Computed values

[HISS] an O vacancy with added 2 H near the interface of Al2O3 on In0.5Ga0.5As(110), 0.3 Å into the amorphous Al2O3 from interface 1, the upper (110) face of In0.5Ga0.5As against Al2O3 (remark: one site in one model; includes a wider rearrangement of the stack; the carrier is trapped on other atoms nearby; not checked against measurements): energy released on binding 2 free H atoms at constant charge +1 = 2.97 eV, Eb relative to 2 isolated H atoms (Eb > 0 if bound), EF at the valence band maximum of In0.5Ga0.5As = 5.37 eV
[HSE06] V_O + 2 H near the m-HfO2(001)/a-SiO2 interface, 2.5 Å inside the m-HfO2 layer, measured from interface 1 (remark: one site in one model; not checked against measurements): energy released on binding 2 free H atoms at constant charge +2 = 5.73 eV, energy released on binding 2 free H atoms at constant charge +1 = 4.90 eV, energy released on binding 2 free H atoms at constant charge 0 = 5.48 eV, energy released on binding 2 free H atoms at constant charge -1 = 5.29 eV, energy released on binding 2 free H atoms at constant charge -2 = 5.68 eV, binding energy (positive if bound) relative to 2 free H atoms (Fermi level at mid-gap of monoclinic HfO2) = 5.73 eV